DFT results

- ZrTiSe4 (space group P2/m), Na substituting for Ti, 12.5% Na: rev-vdW-DF2 electronic density of states near the Fermi level (within about 0.4 eV) 0.280 states/eV per atom
- trigonal MoSi₇C₈ (space group P3m1), B at the C position (site 2 of 8), with 12.5% boron: PBEsol electronic density of states near the Fermi level (within about 0.4 eV) 0.165 states/eV per atom
- monoclinic La₆GeBi₂Te₃ (space group C2/m), neutral Bi self-interstitial, cell size N_atoms = 36: PBEsol electronic density of states near the Fermi level (within about 0.4 eV) 0.421 states/eV per atom
- monoclinic MgRuO₄ (space group P2/c): AM05 electronic density of states near the Fermi level (within about 0.4 eV) 0.616 states/eV per atom
- orthorhombic Hf₂Co₅B₄ (space group Fmmm): HSE06 electronic density of states near the Fermi level (within about 0.4 eV) 0.226 states/eV per atom
- rhombohedral Pt₃Ag₃Te₈ (space group R-3m), neutral Pt self-interstitial, cell size N_atoms = 28: optB88-vdW electronic density of states near the Fermi level (within about 0.4 eV) 0.510 states/eV per atom
- orthorhombic RuPtCuAl (space group Pmmm): SCAN electronic density of states near the Fermi level (within about 0.4 eV) 0.704 states/eV per atom
- tetragonal HfPt₂Si₂ (space group I4/mmm), neutral vacancy on the Si sublattice, cell size N_atoms = 25: r2SCAN electronic density of states near the Fermi level (within about 0.4 eV) 0.466 states/eV per atom
- Ca2Pd4AlGe3 (space group P-4m2): PBEsol electronic density of states near the Fermi level (within about 0.4 eV) 0.505 states/eV per atom
- Sr2TiPd3As4 (space group P-4m2), Ba substituting for Sr, 25% Ba: HSE12s electronic density of states near the Fermi level (within about 0.4 eV) 0.331 states/eV per atom
- Hf6RuGa2 (space group P-62m): SCAN+rVV10 electronic density of states near the Fermi level (within about 0.4 eV) 0.931 states/eV per atom
- Ru2CoNi2Al5 (space group P4mm): r2SCAN+rVV10 electronic density of states near the Fermi level (within about 0.4 eV) 0.397 states/eV per atom